First-principles data

r2SCAN+D3(BJ) predicts that Ag1 Ba1 Na1 Se2 (#67) (using the BaAgCuSe2 cell parameters) has a me* of 0.20 mₑ.
SCAN gives La2 Lu1 O6 Y1 (#164) a median of the optical transition energies of 8.548 eV.
HSE06 hybrid DFT gives Ga2 O6 Sn1 Zn1 (#146) (uniaxial strain ε = +1% along [11-20]) (remark: doubtful) an orientationally averaged effective hole mass (harmonic average) of 2.245 mₑ.
PET-OMat-S (machine-learned potential) predicts that Y2NiPdSi (Imm2) has an atomic volume of 19.2 Å3/atom.
SCAN+rVV10 gives lead ferrotantalate (Pb2FeTaO6) (#25) (remark: not the ground state) an atomic volume of 13.0 Å3/atom.
DFT (PBEsol) predicts that Co3 Fe1 Ni3 (#176) has an E_form of -0.04 eV/atom.
r2SCAN meta-GGA predicts that Au1 Cu5 Sn6 (#12) has an electronic DOS in a window of about ±0.4 eV centered on the Fermi energy of 0.333 states/eV per atom.
DFT (PBEsol) gives Ag1 Ir6 Ni1 (#123) (using the PtAgIr6 cell parameters) a c13 of 203.9 GPa, a c33 of 385.4 GPa, a c44 of 135.8 GPa, a largest on-site spin moment of 0.759 μB, a Poisson's ratio (Hill) of 0.307 and a polycrystalline P-wave velocity of 4.715 km s⁻¹.